First-principles data

Ta3SnS6 [P63/mcm], +2% biaxial strain in the (11-20) plane, other dimensions held by PBE => density of electronic states g(E) within roughly 0.4 eV on either side of the Fermi level 0.258 states/eV per atom
RuCo2NiSi8 [P2/m] by PBEsol => density of electronic states g(E) within roughly 0.4 eV on either side of the Fermi level 0.360 states/eV per atom
TaNb3N4 [Pmm2] by PBEsol => density of electronic states g(E) within roughly 0.4 eV on either side of the Fermi level 0.509 states/eV per atom
HfTi2TaN4 [P3m1] by PBE => density of electronic states g(E) within roughly 0.4 eV on either side of the Fermi level 0.384 states/eV per atom